First-principles data

| compound | system | functional | remark | result |
|---|---|---|---|---|
| CH3OH* → CH2OH* + H* on Ru(10-15) with 1.2 nm⁻² of preadsorbed 1,3-cyclohexadiene | 1.69 nm² cell, chd: 1,3-cyclohexadiene | harmonic transition-state theory on RPBE//rev-vdW-DF2 | - | log10 of the forward rate constant in s⁻¹ (200 °C) 4.1; log10 of the forward rate constant in s⁻¹ (300 °C) 5.5; log10 of the forward rate constant in s⁻¹ (400 °C) 6.4; log10 of the backward rate constant in s⁻¹ (300 °C, per site at unit coverages) 3.3 |
| decomposition HCOOH* → HCO* + OH* at 1.7 (EtCp) nm⁻² precoverage on Rh(211) | surface cell area 1.78 nm² | harmonic transition-state theory on r²SCAN+rVV10//rev-vdW-DF2 | the same calculation in rev-vdW-DF2 missed its lab check on clean surfaces' barriers; the slab's lower magnetic state isn't used | log10 of the forward rate constant in s⁻¹ (200 °C) 6.5; log10 of the forward rate constant in s⁻¹ (300 °C) 7.5; log10 of the forward rate constant in s⁻¹ (400 °C) 8.2; log10 of the backward rate constant in s⁻¹ (300 °C, per site at unit coverages) 1.3 |
| the reaction Ir(cyclo[CCH2CH2CHCHCH2CH2CH])(MeCp)* → Ir(MeCp)* + cyclo[CCH2CH2CHCHCH2CH2CH]* on Ir(111) | - | harmonic transition-state theory on RPBE//rev-vdW-DF2 | an adsorbate's ring lies on the surface, and has nearly left its metal; only an estimate, as no saddle converged | log10 of the forward rate constant in s⁻¹ (200 °C) -1.9; log10 of the forward rate constant in s⁻¹ (300 °C) 0.9; log10 of the forward rate constant in s⁻¹ (400 °C) 2.9 |
| dissociation of adsorbed HCHO into adsorbed CH2 and O on Br-precovered Mo(110) (6.2 Br atoms per nm²) | surface cell area 1.12 nm² | harmonic transition-state theory on RPBE//rev-vdW-DF2 | - | log10 of the forward rate constant in s⁻¹ (200 °C) 9.6; log10 of the forward rate constant in s⁻¹ (300 °C) 10.3; log10 of the forward rate constant in s⁻¹ (400 °C) 10.8; log10 of the backward rate constant in s⁻¹ (300 °C, per site at unit coverages) -6.5 |